PET-OMat-S (machine-learned potential) predicts that RuCo4InGa2 (No. 139) has an elastic-constant Debye temperature TD of 359.7 K.